DFT results

A 2D slab of GaS₂ in P1̄, #2 (1L) was studied in r2SCAN+D3(BJ), where its conduction band minimum below the vacuum level equals 3.64 eV.
Within DFT-PBEsol, the (11-20) surface of Mg2CdZnO4 in P3m1 (5.0 Å film) is found to have a conduction band minimum below the vacuum level of 3.88 eV.
Within WC, the (110) face of Tl₂MgCl₄ in C2/m, #12 (10.8 Å thick film) is found to have a conduction band minimum below the vacuum level of 2.58 eV.
Within hybrid DFT (HSE06), the (112̄0) face of Na₂K₃RbAs₂ in P3m1, #156 (5.3 Å thick film) is found to have a conduction band minimum below the vacuum level of 1.90 eV.
The (11-20) surface of Al2NP in R3m (8.7 Å film) was studied in DFT (r2SCAN), where its conduction band minimum below the vacuum level equals 4.04 eV.
Within DFT (LDA), the (001) surface of KSbF6 in Fm-3m (13.6 Å film) is found to have a conduction band minimum below the vacuum level of 4.67 eV.
Within DFT (r2SCAN), the (010) face of MnOF₂ in P2₁/c, #14 (12.3 Å thick film) is found to have a conduction band minimum below the vacuum level of 6.09 eV.
The (010) surface of CuPdBiSe3 in P212121 (11.9 Å film) was studied in EV93, where its conduction band minimum below the vacuum level equals 4.36 eV.
Within DFT (r2SCAN), the (110) face of W₂Ca₂N₅ in C2/m, #12 (14.0 Å thick film) is found to have a conduction band minimum below the vacuum level of 1.63 eV.
Within HSE06+D3, a 2D slab of PtSnTi₂Se₈ in C2/m, #12 (thickness of 2 layers) is found to have a conduction band minimum below the vacuum level of 5.24 eV.
The (110) face of VTiO₄ in Pmma, #51 (5.3 Å thick film) was studied in DFT (r2SCAN), where its conduction band minimum below the vacuum level equals 5.08 eV.
The (100) face of Sn₂Si₅ in C2/m, #12 (H-terminated 16.4 Å slab) was studied in hybrid DFT (HSE06), where its conduction band minimum below the vacuum level equals 3.84 eV.
Within r2SCAN+D4, the (110) face of Na₅Cl₄Br in C2/m, #12 (15.1 Å thick film) is found to have a conduction band minimum below the vacuum level of 1.52 eV.
The (010) surface of Sr2Zn3O5 in Immm (6.3 Å film) was studied in HSE12s, where its conduction band minimum below the vacuum level equals 2.54 eV.
Within hybrid DFT (HSE06), the (110) face of double perovskite CaBa₂TeO₆ (11.8 Å thick film) is found to have a conduction band minimum below the vacuum level of 2.49 eV.
Within r2SCAN+rVV10, the (110) face of AlWO₄ in C2/m, #12 (4.8 Å thick film) is found to have a conduction band minimum below the vacuum level of 3.86 eV.
Within HISS, the (001) face of SbVO₄ in P2₁/c, #14 (10.3 Å thick film) (remark: not the ground state; doubtful) is found to have a conduction band minimum below the vacuum level of 4.53 eV.
The (100) face of GaInAg₂Te₄ in I4̄2m, #121 (12.5 Å thick film) was studied in WC, where its conduction band minimum below the vacuum level equals 3.90 eV.
The (100) face of Cu₂SiSe₃ in Cmc2₁, #36 (17.2 Å thick film) was studied in DFT-PBEsol, where its conduction band minimum below the vacuum level equals 3.85 eV.
Within BEEF-vdW, a sheet of Pt4SSe4Te3 in Pm (1 layer) (remark: doubtful) is found to have a conduction band minimum below the vacuum level of 4.65 eV.
Within DFT-PBEsol, the (010) face of ErSeO₃Cl in Pnma, #62 (3.5 Å thick film) is found to have a conduction band minimum below the vacuum level of 6.17 eV.
Within DFT (r2SCAN), the (010) face of ZnNi₂SrF₈ in Cmmm, #65 (10.5 Å thick film) is found to have a conduction band minimum below the vacuum level of 3.89 eV.
The (101) face of Al₂ZnSe₄ in I4̄2m, #121 (14.6 Å thick film) was studied in hybrid DFT (HSE06), where its conduction band minimum below the vacuum level equals 3.69 eV.
The (101̄0) face of CrTl₂NaCl₆ in P3̄m1, #164 (11.9 Å thick film) was studied in DFT-PBEsol, where its conduction band minimum below the vacuum level equals 4.06 eV.